DFT results

1. Co3CrSi4 in R3, No. 146: PET-OMat-S (machine-learned potential) energy of formation -0.47 eV/atom
2. Y6ScAlN8 in C2/m: GGA-PBEsol energy of formation -1.73 eV/atom
3. C2HfSi in R3m, No. 160: r²SCAN (remark: doubtful) energy of formation -0.17 eV/atom
4. MgNaPt4 in P-6, No. 174: PW91 (remark: doubtful: it includes the strain energy of another functional's geometry) energy of formation -0.33 eV/atom
5. CGe3PbSi3 in Pmm2, No. 25: DFT-LDA (remark: doubtful: it includes the strain energy of another functional's geometry) energy of formation 0.29 eV/atom
6. Ge5P8Si in Pm, No. 6: MACE-MPA-0 (machine-learned potential) energy of formation 0.17 eV/atom
7. N2VW in P-3m1, No. 164: PET-OMat-S (machine-learned potential) energy of formation -0.71 eV/atom
8. Hf10MnSn7 in P-31m, No. 162: GGA-PBE energy of formation -0.35 eV/atom
9. AgCu5Sn2 in Pm: PET-MAD-S 1.6 (machine-learned potential) energy of formation 0.07 eV/atom
10. Pb4SSeTe2 in P4/mmm, No. 123: DFT-LDA energy of formation -0.40 eV/atom
11. Ag6AuIn in P4/mmm, No. 123: DFT-LDA energy of formation -0.05 eV/atom
12. C6Lu3Mn2 in P63/m, No. 176: GGA-PBE energy of formation -0.29 eV/atom
13. CrFePdPt in Pmm2, No. 25: GGA-PBEsol energy of formation -0.11 eV/atom
14. Ag2AlCu in C2/c, No. 15: TPSS (remark: doubtful: it includes the strain energy of another functional's geometry) energy of formation -0.05 eV/atom
15. AlBC2Cu2 in P-6m2, No. 187: rev-vdW-DF2 (remark: doubtful: it includes the strain energy of another functional's geometry) energy of formation 0.75 eV/atom
16. IrMo5NbPt in Pmm2, No. 25: vdW-DF-cx energy of formation -0.15 eV/atom